Simulation summary

- ScCuSi(10-10) slab (P-62m), 16.4 Å thick layer: DFT (PBEsol) N(E) within ~0.2 eV of E<sub>F</sub> 0.300 states/eV per atom
- BaNiS<sub>2</sub>(100) slab (P4/nmm), 10.8 Å thick layer: DFT-LDA N(E) within ~0.2 eV of E<sub>F</sub> 0.539 states/eV per atom
- AuIn2 (Fm-3m), (111) surface, 3.9 Å film: DFT-LDA (remark: doubtful: it includes the strain energy of another functional's geometry) surface energy γ 0.64 J/m^2
- NaSn<sub>2</sub>As<sub>2</sub>(11-20) slab (R-3m), 8.1 Å thick layer: DFT (PBE) mean nearest-neighbour distance 2.747 angstrom, separation of the film's two opposite outermost atomic planes 6.555 angstrom, shortest interatomic distance 2.650 angstrom